DFT results

With r2SCAN+U, we obtain for CaFeP<sub>2</sub>O<sub>7</sub> (space group P2<sub>1</sub>/c, no. 14) a splitting between the top valence band and the next same-spin band of 0.05 eV. With r²SCAN, we obtain for SrCuCrSe3 (space group P21/m) a splitting between the top valence band and the next same-spin band of 0.01 eV. Calculations on PaPuO<sub>4</sub> (space group R-3m, no. 166) with r²SCAN yield a splitting between the top valence band and the next same-spin band of 0.00 eV. Calculations on MgFe<sub>2</sub>(PO<sub>4</sub>)<sub>2</sub> (space group C2/c, no. 15) with r2SCAN+U yield a splitting between the top valence band and the next same-spin band of 0.00 eV and a splitting between the highest spin-up and highest spin-down valence states of 0.20 eV. Calculations on FeGa<sub>2</sub>O<sub>4</sub> (space group I4<sub>1</sub>/amd, no. 141) with r2SCAN+U yield a splitting between the top valence band and the next same-spin band of 1.58 eV. Calculations on CsMnNpS<sub>3</sub> (space group P2<sub>1</sub>/m, no. 11) with r2SCAN+rVV10 yield a splitting between the top valence band and the next same-spin band of 0.41 eV. Calculations on Sr<sub>3</sub>Ti<sub>2</sub>MoO<sub>9</sub> (space group C2/m, no. 12) with r2SCAN+U yield a splitting between the top valence band and the next same-spin band of 0.01 eV. Calculations on Ag3MnSc3S8 (space group R-3m) with r²SCAN yield a splitting between the top valence band and the next same-spin band of 0.00 eV. Calculations on TlCuMnSe<sub>2</sub> (space group I-4m2, no. 119) with r²SCAN yield a splitting between the top valence band and the next same-spin band of 0.09 eV. Calculations on Ce<sub>6</sub>MnSi<sub>2</sub>S<sub>14</sub> (space group P3, no. 143) with r²SCAN yield a splitting between the top valence band and the next same-spin band of 0.00 eV and a splitting between the highest spin-up and highest spin-down valence states of 1.30 eV. With r²SCAN, we obtain for Cm2H4Se (space group R-3m) a splitting between the top valence band and the next same-spin band of 1.47 eV. Calculations on Tl<sub>2</sub>CuPdF<sub>6</sub> (space group I4/mmm, no. 139) with r²SCAN yield a splitting between the top valence band and the next same-spin band of 0.32 eV. Calculations on RbGdHgSe<sub>3</sub> (space group Cmcm, no. 63) with r2SCAN+rVV10 yield a splitting between the top valence band and the next same-spin band of 0.03 eV. With r2SCAN+U, we obtain for CuCo2(PO4)2 (space group P-1) a splitting between the top valence band and the next same-spin band of 0.26 eV. Calculations on MnSe (space group Amm2, no. 38) with r²SCAN yield a splitting between the top valence band and the next same-spin band of 0.33 eV. With r²SCAN, we obtain for Bi<sub>2</sub>Pd<sub>3</sub>O<sub>8</sub> (space group C2/m, no. 12) a splitting between the top valence band and the next same-spin band of 0.37 eV.